* layered LiRhO₂(101̄7) surface (R3̄m), top layer half a plane of Li, then O, from the bulk band edges: r²SCAN EA 2.34 eV
* trigonal SrCaCu₂As₂(101̄1) surface (P3̄m1), top layer half a plane of Ca, then Cu, from the bulk band edges: r²SCAN EA 2.16 eV
* orthorhombic La₄O₄Se₂S(100) surface (Amm2), top layer half a plane of LaO, then Se, from the bulk band edges: HSE06 EA 2.59 eV
* triclinic La₄Cu₆MnS₁₀(11̄3) surface (P1̄), top layer half a plane of S, then half a plane of S and La, from the bulk band edges: r²SCAN EA 3.34 eV
* In2SiF6 (Fmmm), (013) surface, ending in In over F, F and SiF2, from the bulk band edges: r²SCAN+rVV10 EA 3.13 eV
* trigonal Rb₃Er(PO₄)₂(011̄1) surface (P3̄m1), top layer half a plane of Rb, then O, from the bulk band edges: HSE06 (remark: 4f levels left out) EA -0.59 eV
* tetragonal magnesium boronitride(211) surface (P4/mmm), top layer half a plane of Mg, then Mg and N, from the bulk band edges: HSE06 EA 2.43 eV
* germanium(100) surface, top layer Ge, then Ge, from the bulk band edges: r²SCAN EA 4.21 eV [observed: Ge (diamond, Fd-3m): electron affinity = 4.13 eV (298 K)]